At the hybrid DFT (HSE06) level, SnSi₂O₆ (C222) shows a density of 3.094 g/cm^3, an average nearest-neighbor distance of 1.643 Å, a lattice constant a of 5.177 Å, a unit-cell edge length b of 9.572 Å, a c of 5.868 Å and an average distance between Si and its 4 nearest neighbours of 1.609 Å.

According to DFT (r2SCAN), Si₂Ge (P4₃2₁2) has a density of 3.737 g/cm^3, an average nearest-neighbor distance of 2.398 Å, a lattice constant a of 5.769 Å, a c of 6.878 Å, an average distance between Ge and its 4 nearest neighbours of 2.423 Å and an average distance between Si and its 4 nearest neighbours of 2.405 Å.

According to DFT (r2SCAN), HfV₂Ta₆C₆ (Immm) has a density of 12.64 g/cm^3, an average nearest-neighbor distance of 2.108 Å, a lattice constant a of 4.432 Å, a unit-cell edge length b of 9.162 Å, a c of 9.305 Å and an average distance between Hf and its 4 nearest neighbours of 2.210 Å.

According to DFT-PBEsol, Ag4AlGa (Pm) has a density of 9.014 g/cm^3, an average nearest-neighbor distance of 2.803 Å, an average distance between Al and its 12 nearest neighbours of 2.835 Å and an average distance between Ga and its 12 nearest neighbours of 2.844 Å.

At the DFT-PBEsol level, SrLaCa₂Au₄Ga₄ (C2/m) shows a density of 8.624 g/cm^3, an average nearest-neighbor distance of 2.806 Å, a lattice constant a of 16.73 Å, a unit-cell edge length b of 4.542 Å, a c of 7.886 Å and a ∠(a, c) of the conventional cell of 118.1 °.

According to r2SCAN+D3(BJ), Pt₈Te₃Se₅ (Cm) has a density of 11.69 g/cm^3, an average nearest-neighbor distance of 2.472 Å, a lattice constant a of 13.24 Å, a unit-cell edge length b of 7.641 Å, a c of 7.915 Å and a ∠(a, c) of the conventional cell of 123.9 °.

According to DFT (r2SCAN), HfZr₃Ir₄Sn₄ (Pm) has a density of 11.99 g/cm^3, an average nearest-neighbor distance of 2.729 Å, a lattice constant a of 6.973 Å, a unit-cell edge length b of 4.279 Å, a c of 7.871 Å and a ∠(a, c) of the conventional cell of 90.15 °.

According to DFT (r2SCAN), La₄Zn₈InGa₃ (Fmm2) has a density of 6.968 g/cm^3, an average nearest-neighbor distance of 2.741 Å, a lattice constant a of 8.325 Å, a unit-cell edge length b of 10.74 Å, a c of 14.95 Å and an average distance between In and its 4 nearest neighbours of 2.807 Å.

At the hybrid DFT (HSE06) level, CaPb₃O₂Po₂ (Imma) shows a density of 8.487 g/cm^3, an average nearest-neighbor distance of 2.594 Å, a lattice constant a of 6.767 Å, a unit-cell edge length b of 6.783 Å, a c of 18.96 Å and a nearest-neighbor distance averaged over Pb atoms of 2.450 Å.

At the DFT (r2SCAN) level, RuPt₈ (I4/mmm) shows a density of 20.25 g/cm^3.

According to DFT (r2SCAN), Pt₄CuAgGa₂ (Cmmm) has a density of 15.42 g/cm^3, an average nearest-neighbor distance of 2.688 Å, an average distance between Cu and its 12 nearest neighbours of 2.740 Å and an average distance between Ag and its 12 nearest neighbours of 2.776 Å.

According to DFT-PBEsol, TaNiPt (Pmmn) has a density of 16.88 g/cm^3, an average nearest-neighbor distance of 2.640 Å, a lattice constant a of 3.675 Å, a unit-cell edge length b of 8.214 Å, a c of 5.669 Å and an average distance between Ta and its 12 nearest neighbours of 2.726 Å.

According to r2SCAN+D3(BJ), TaMoWReSe₈ (Pmm2) has a density of 8.612 g/cm^3, an average nearest-neighbor distance of 2.525 Å, a lattice constant a of 3.361 Å, a unit-cell edge length b of 12.69 Å, a c of 5.783 Å and an average distance between Mo and its 6 nearest neighbours of 2.536 Å.

According to DFT (r2SCAN), Sr₂AgB₂S₆ (C2/m) has a density of 3.473 g/cm^3, an average nearest-neighbor distance of 2.084 Å, a unit-cell edge length b of 6.221 Å, a c of 7.227 Å, a ∠(a, c) of the conventional cell of 114.5 ° and an average distance between Sr and its 14 nearest neighbours of 3.415 Å.

At the DFT (r2SCAN) level, Hf₇ZrSi₈ (Cm) shows a density of 9.569 g/cm^3, an average nearest-neighbor distance of 2.577 Å, a lattice constant a of 10.46 Å, a unit-cell edge length b of 7.549 Å, a c of 6.877 Å and a ∠(a, c) of the conventional cell of 90.06 °.

As measured, PbCrO4 (monoclinic, P21/c) has a density of 6.12 g/cm³ (288 K). According to hybrid DFT (HSE06), lead chromate (I4₁/a) has a density of 6.315 g/cm^3, an average nearest-neighbor distance of 1.801 Å, a lattice constant a of 5.219 Å, a c of 12.48 Å and an average distance between Pb and its 8 nearest neighbours of 2.644 Å.